MACE-MPA-0 (machine-learned potential) run on Pb3SnGe2P6 (#157) (remark: doubtful: it includes the strain energy of another functional's geometry) finished: alloy formation enthalpy from the P3m1 parent compounds PbSnP2 and PbGeP2 = -9.405 meV atom⁻¹